| Crystal | Symmetry | Method | Reflectance dip wavelength [nm] | Reflectance at the dip minimum [%] |
|---|---|---|---|---|
| Y₂Pd₂Al | Immm, orthorhombic | r2SCAN meta-GGA | 400 | 30 |
| VZn | Cmme, orthorhombic | r2SCAN meta-GGA | 600 | 52 |
| Sc₆Ir₅Al | Immm, orthorhombic | r2SCAN meta-GGA | 430 | 32 |
| Ca₂Pt₃Zn | R3̄m, rhombohedral | r2SCAN meta-GGA | 510 | 47 |
| La₂Au₃GaAl₄ | P4̄m2, tetragonal | r2SCAN meta-GGA | 600 | 49 |
| MgRh₂Bi | P4/mmm, tetragonal | r2SCAN meta-GGA | 650 | 52 |
| Ag₅Zn₃ | P4/mmm, tetragonal | r2SCAN meta-GGA | 420 | 55 |
| MgTi₄SnC₂ | P6̄m2, hexagonal | r2SCAN meta-GGA | 460 | 39 |
| Y4GeSe2S | P2/m | r2SCAN meta-GGA | 720 | 21 |
| MgTi₂V | P4/mmm, tetragonal | r2SCAN meta-GGA | 650 | 50 |
| V₂CAs MAX phase | - | r2SCAN meta-GGA | 460 | 38 |
| NbMo₁₄Al | Cmmm, orthorhombic | r2SCAN meta-GGA | 480 | 56 |